Computed values

compound  symmetry  functional  remark  mixing energy relative to In2CS and In2SiS in the P-4m2 structure [meV atom⁻¹]
In4SiCS2  I-42m  MS2  doubtful: it includes the strain energy of another functional's geometry  -2.581